First-principles data

r2SCAN+rVV10//rev-vdW-DF2 predicts that the elementary step Mo(C6H6)(CO)3* + O* ⟶ Mo(C6H6)(CO)2* + CO2* on O-precovered Mo(110) at 9.1 O per nm² (slab cell with a surface area of 1.75 nm²) (remark: the same calculation in rev-vdW-DF2 missed its lab check on clean surfaces' barriers; the barrier may be far too high, as the path may not begin at the reactant's lowest pose; the clean surface's cell may differ in width; the clean surface's value is doubtful) has an energy of the transition state less that on the clean surface, both relative to the gas of 3.67 eV.

RPBE//rev-vdW-DF2 gives the reaction RuCp2* → Ru(Cp)* + (Cp)* on Ru(10-15) precovered with 11.8 H per nm² (slab cell with a surface area of 1.69 nm²) (remark: it binds differently on the clean surface) an energy of the transition state less that on the clean surface, both relative to the gas of 1.16 eV.

optB88-vdW//rev-vdW-DF2 predicts that the reaction Rh(acac)(cod)* → Rh(cyclo[CH2CH2CHCHCH2CHCHCH])(acac)* + H* on Rh(211) precovered with 7.3 CO per nm² (1.78 nm² cell, acac: acetylacetonate, cod: 1,5-cyclooctadiene) (remark: the same calculation in rev-vdW-DF2 missed its lab check on clean surfaces' barriers; it binds differently on the clean surface) has an energy of the transition state less that on the clean surface, both relative to the gas of 2.42 eV.

r2SCAN+rVV10//rev-vdW-DF2 gives the dissociation of adsorbed CH3CH2OH to adsorbed CH3CH2O and H on Ir(111) with 3.1 preadsorbed acetylacetonate ligands per nm² (1.61 nm² cell, acac: acetylacetonate) (remark: the same calculation in rev-vdW-DF2 missed its lab check on clean surfaces' barriers; the layer has a lower arrangement that the search missed; the layer rearranges into a lower form than its reference; the search may have missed a lower arrangement of the layer; the clean surface's cell may differ in width) an energy of the transition state less that on the clean surface, both relative to the gas of 0.30 eV.